formula; symmetry; case; method; remark; result
monoclinic HfO2(001) slab supported on non-crystalline SiO2; -; "Hf atom (bonded to 5 O at 1.95 to 2.12 Å; 2.1 Å from the defect's centre; 1.7 Å into the monoclinic HfO2 from the interface) at an O vacancy (charge +2; 3.5 Å into the monoclinic HfO2 from the interface) in a stack"; r2SCAN ΔSCF on HSE06 geometries; "atoms' shifts narrowly missed their lab check; one small model of the interface; atoms move off their sites; the defect has rebonded away from its first site; the frozen core made Hf's shifts 21% too large in test molecules"; Hf 4f chemical shift relative to the same atom in the absence of the defect 1.41 eV
amorphous HfO2 film on a monolayer of MoS2; -; "Hf atom (bonded to 5 O at 1.97 to 2.25 Å and 1 F at 2.07 Å; bonded to the added F; 2.2 Å into the amorphous HfO2 from the interface) at an O vacancy with added F (charge +1; 1.0 Å into the amorphous HfO2 from the interface) in a stack"; HSE06 ΔSCF on HSE06+D3(BJ) geometries; "atoms' shifts narrowly missed their lab check; one small model of the interface; the frozen core made Hf's shifts 21% too large in test molecules"; Hf 4f chemical shift relative to the same atom in the absence of the defect 0.84 eV
orthorhombic Hf0.5Zr0.5O2(100) on amorphous SiO2; -; "Hf atom (bonded to 6 O at 1.92 to 2.62 Å; 2.4 Å from the defect's centre; 1.3 Å into the orthorhombic Hf0.5Zr0.5O2 from the interface) at an O vacancy (charge -2; 3.0 Å into the orthorhombic Hf0.5Zr0.5O2 from the interface) in a stack"; HSE06 ΔSCF; "atoms' shifts narrowly missed their lab check; one small model of the interface; the alloy is an ordered stand-in; the frozen core made Hf's shifts 21% too large in test molecules"; Hf 4f chemical shift relative to the same atom in the absence of the defect -1.50 eV
alpha-Al2O3; -; Hf substituting for Al neighboring C substituting for O (Hf_Al–C_O), charge +1, atom: Hf with 5 O at 1.97 to 2.20 Å and 1 C at 2.17 Å, part of the defect; HSE06 ΔSCF on r2SCAN geometries; "such values missed their lab check, which had only other elements; the frozen core may make Hf's shifts 10 to 20% too large"; ΔE_B(Hf 4f) relative to Hf_Al (q = +1) -0.86 eV
HfZrO4; No. 7; O vacancy neighboring Sc substituting for Hf (V_O–Sc_Hf), polar orthorhombic phase, Hf and Zr in alternate (001) planes, charge +1, on the O site with 2 Hf at 2.04 to 2.13 Å and 1 Zr at 2.17 Å, atom: Hf with 6 O at 2.00 to 2.23 Å, 2.4 Å from the defect; HSE06 ΔSCF on r2SCAN geometries; "such values missed their lab check, which had only other elements; the frozen core may make Hf's shifts 10 to 20% too large"; Hf 4f core-level shift (CLS) referenced to the ideal bulk crystal 0.14 eV
stack of HfO2 (monoclinic, (010) orientation) between TiN(001) electrodes with its oxygen content raised by 3.7 atoms/nm²; -; "Hf atom (bonded to 5 O at 1.94 to 2.25 Å and 1 H at 2.21 Å; bonded to the added H; 3.0 Å into the monoclinic HfO2(010) from the electrode's outer plane) at H on O's site (2.0 Å into the monoclinic HfO2(010) from the electrode's outer plane) in a stack"; LAK ΔSCF on r2SCAN geometries; "atoms' shifts narrowly missed their lab check; one small model of the interface; a final state screened by an electron from the metal, up to 1 eV under the poorly screened one; the shift's zero is unsure by a few tenths of an eV; the frozen core made Hf's shifts 21% too large in test molecules"; ΔE_B(Hf 4f) with respect to the mean E_B 3 to 5.5 Å from the metal in monoclinic HfO2(010) without the defect -0.19 eV